Crystal; System; Theory; Remark; (+5/+4) charge transition level above the a-In2O3 VBM [eV]; (+4/+2) charge transition level above the a-In2O3 VBM [eV]
O-deficient site (V_O) with added N close to the a-HfO2/a-In2O3 interface; 1.0 Å into the amorphous HfO2 from interface 1; HISS; "one site in one model; the defect moves or rebonds away from this site; includes a wider rearrangement of the stack; the same calculation in HSE06 missed its lab check"; 1.55; 1.96